Calculated properties

SiOCH, modeled as methylated amorphous SiO$_{2}$ with 2.8 Si-CH$_{3}$ and 1.4 OH per nm², reaction [C4H9O3P]H* + MoCl5 → [C4H9O3P]MoCl4* + HCl at a full inhibitor layer of butylphosphonic acid (bound by BuPO3H2 + OH* → PC4H10O3* + H2O; 0.7 per nm²), cell footprint 1.45 nm², gas pressure set to 10 Pa
functional: transition-state theory on rev-vdW-DF2//r2SCAN+rVV10
remark: not checked against measurements; a chelated product may be lower; one patch of a glass that a learned potential made; the slab may have a lower form; with estimated vibrations
log10 of the net rate per site in s⁻¹, ignoring competing reactions (250 °C): 2.7
log10 of the net rate per site in s⁻¹, ignoring competing reactions (400 °C): 2.4
log10 of the net rate per site in s⁻¹, ignoring competing reactions (550 °C): 2.0

clean Ru(0001) surface, reaction Ta(NMe2)5 → Ta(NMe2)4* + NMe2* (Ta(NMe2)5 = pentakis(dimethylamido)tantalum) at a full inhibitor layer of acetic acid (bound by AcOH → C2H3O2* + ½ H2; 7.6 per nm²), cell footprint 1.57 nm², gas pressure set to 10 Pa
functional: transition-state theory on r2SCAN+rVV10
remark: not checked against measurements; a surface atom is drawn up, over an unknown barrier; from a constrained structure, not a true saddle; its electronic state is in doubt; the final products' energy is unknown; the top may be a constrained point on the way into the layer; with estimated vibrations
log10 of the net rate per site in s⁻¹, ignoring competing reactions (150 °C): -68.3
log10 of the net rate per site in s⁻¹, ignoring competing reactions (250 °C): -56.5
log10 of the net rate per site in s⁻¹, ignoring competing reactions (350 °C): -48.4

a-Al$_{2}$O$_{3}$ (7.2 OH/nm²), reaction GeH4 → GeH3* + H* (with the H going to the surface's O), cell footprint 1.11 nm², gas pressure set to 10 Pa
functional: transition-state theory on r2SCAN+rVV10
remark: this method missed its lab check on sticking probabilities; includes a surface proton's move; one patch of a glass that a learned potential made; the product can fall back, so it assumes a further step that takes 1 s; the slab has a lower form; with estimated vibrations
log10 of the net rate per site in s⁻¹, ignoring competing reactions (150 °C): -14.2
log10 of the net rate per site in s⁻¹, ignoring competing reactions (250 °C): -13.7
log10 of the net rate per site in s⁻¹, ignoring competing reactions (350 °C): -13.4
log10 of the net rate per site in s⁻¹, ignoring competing reactions (450 °C): -13.1

a-Si$_{3}$N$_{4}$ with 4.3 NH$_{2}$/nm² and 4.3 NH/nm², reaction [C2H3O2]* + HfCp(NMe2)3 → NMe2* + [C2H3O2]Hf(C5H5)(NMe2)2 (HfCp(NMe2)3 = (cyclopentadienyl)tris(dimethylamido)hafnium) at a full inhibitor layer of acetic acid (bound by AcOH + NH2* → C2H3O2* + NH3; 4.3 per nm²), cell footprint 1.16 nm², gas pressure set to 10 Pa
functional: transition-state theory on rev-vdW-DF2//r2SCAN+rVV10
remark: not checked against measurements; a higher saddle may lie on the way; its edge-sharing tetrahedra may be unusually reactive; one patch of a glass that a learned potential made; the slab has a lower form; with estimated vibrations
log10 of the net rate per site in s⁻¹, ignoring competing reactions (150 °C): -37.6
log10 of the net rate per site in s⁻¹, ignoring competing reactions (250 °C): -31.2
log10 of the net rate per site in s⁻¹, ignoring competing reactions (350 °C): -26.9